First-principles data

[r2SCAN, for the best-conducting or the mean polarisation] Pb4Er10C3 [I4/mmm, #139] (remark: above a zero of ε1 at 0.61 eV that is too damped to count): lowest plasmon energy (best-conducting or mean polarization) = 14.36 eV
[DFT-r2SCAN] Tb2Co2GeC [Immm] (remark: 4f moments left out): magnetization M = 0.00 Bohr magnetons per atom
[HSE06+D3] MgIn2Te4 [R-3m]: theoretical band gap Eg = 1.10 eV
[DFT-r2SCAN] YLuO3 [P63cm, #185], (10-10) facet: surface energy = 1.30 J/m2
[DFT-r2SCAN] TiZrHf2HgCaSr2O12 [P1, #1]: rigidity modulus = 86 GPa, Young's modulus E = 217 GPa
[HSEsol] BeMgS2 [I-42d, #122]: formation energy per atom = -1.35 eV atom⁻¹
[DFT-r2SCAN] Ca2P [R-3m, #166]: cell volume per atom = 33.9 Å^3/atom
[DFT-r2SCAN] GaMg2AsN4 [I-4, #82]: mass per unit volume = 4.39 g/cm³, energy relative to the most stable decomposition products = 12 meV atom⁻¹, energy of cohesion = 4.18 eV atom⁻¹